Simulation summary

Within r2SCAN, tetragonal In4 La5 Sn1 (P4/mmm) is found to have a colour parameter L* of 82, a CIELAB a* of -2, a b* of 2 and a metric chroma C*ab of 3.
Within r2SCAN, CuInSeS (R3m) is found to have a colour parameter L* of 56, a CIELAB a* of 1, a b* of -3 and a metric chroma C*ab of 3.
Within r2SCAN, Ba3RhAu (P21/m) is found to have a colour parameter L* of 72, a CIELAB a* of -1, a b* of 2 and a metric chroma C*ab of 3.
Within r2SCAN, tetragonal Au2 In6 Sr1 (P4/mmm) is found to have a colour parameter L* of 92, a CIELAB a* of 0.00, a b* of 1 and a metric chroma C*ab of 1.